Within RPBE on r²SCAN+rVV10 geometries, a ferroelectric Pca2_1 Hf0.5Zr0.5O2(001) film sandwiched between Ta-terminated TaN(111) electrodes under short-circuit conditions (8 cation planes thick, ordered alloy, rock-salt TaN strained to fit the film, abrupt single-domain model, polarization counted from cubic fluorite, with 1 O removed for each outermost cation at its top interface, polarized toward the top interface) (remark: not checked against measurements; an electrode reconstructed; an electrode reconstructed in the reference capacitor; includes any change in the interface's reconstruction) is found to have an uncorrected reaction energy for oxygen loss from the stoichiometric interface, referred to O2 at 0 K of 4.38 eV per O removed.
a ferroelectric Pca2_1 Hf0.5Zr0.5O2(001) film sandwiched between O-terminated IrO2(100) electrodes under short-circuit conditions (8 cation planes thick, ordered alloy, rutile IrO2 strained to fit the film, abrupt single-domain model, polarization counted from cubic fluorite, with 1 O removed for each outermost cation at its top interface, polarized away from the top interface) was studied in r²SCAN+rVV10 (remark: not checked against measurements; an electrode reconstructed; the reference film became distorted at an interface; includes any change in the interface's reconstruction), where its uncorrected reaction energy for oxygen loss from the stoichiometric interface, referred to O2 at 0 K equals 3.13 eV per O removed.
Within RPBE on r²SCAN+rVV10 geometries, a shorted MFM stack of RuAl(110)/o-Hf0.5Zr0.5O2(001) (Pca21)/RuAl(110) (8 cation planes thick, ordered alloy, CsCl-type RuAl strained to fit the film, abrupt single-domain model, polarization counted from cubic fluorite, with 1/2 O removed for each outermost cation at its top interface, polarized away from the top interface) (remark: not checked against measurements; includes any change in the interface's reconstruction) is found to have an uncorrected reaction energy for oxygen loss from the stoichiometric interface, referred to O2 at 0 K of 3.08 eV per O removed.